Calculated properties

C14 TiZn2
functional: r2SCAN meta-GGA
ratio of the second-largest to the largest principal plasma energy: 0.84
flat-surface absorptance averaged over the solar spectrum: 42 %
visible light transmission (VLT) at 10 nm film thickness: 26 %
plasmonic quality factor −ε1/ε2 at 633 nm: 0.18
reflectance R at λ = 633 nm: 57 %
reflectance contrast between polarisations at 633 nm: 4 points

ScIrGe in #62
functional: r2SCAN meta-GGA
ratio of the second-largest to the largest principal plasma energy: 0.91
flat-surface absorptance averaged over the solar spectrum: 52 %
visible light transmission (VLT) at 10 nm film thickness: 25 %
plasmonic quality factor −ε1/ε2 at 633 nm: 0.00
reflectance R at λ = 633 nm: 47 %
reflectance contrast between polarisations at 633 nm: 5 points

Co3NiSi8 in Pm-3m
functional: r2SCAN meta-GGA
ratio of the second-largest to the largest principal plasma energy: 1
flat-surface absorptance averaged over the solar spectrum: 45 %
visible light transmission (VLT) at 10 nm film thickness: 51.9 %
plasmonic quality factor −ε1/ε2 at 555 nm: 0.00
reflectance R at λ = 555 nm: 29 %
reflectance contrast between polarisations at 555 nm: 0 points

Ag2HgSnSe4 in #31
functional: r²SCAN+rVV10
remark: only rough, in a semimetal
ratio of the second-largest to the largest principal plasma energy: 0.55